Simulation summary

When Mo_4 on TiN(111) with the next N plane completely substituted by NH groups (putative global minimum, unreacted with the surface) is calculated with r²SCAN+rVV10 (remark: this method missed its lab check; rests on an intact structure that is metastable against reacting with the surface; an idealized termination), the energy released per atom when isolated adatoms aggregate into the cluster (positive if exothermic) is 0.89 eV, the binding energy of one atom to the rest of the adsorbed cluster, relative to an isolated adatom (positive if bound) is 1.90 eV, the energy per atom above the bulk-metal reference is 2.52 eV, the average binding energy per atom of the supported cluster, free-atom reference (positive = bound) is 3.46 eV and the E_2 + E_2 − E$_{N}$ (adsorbed clusters, N the total number of atoms) is 2.86 eV.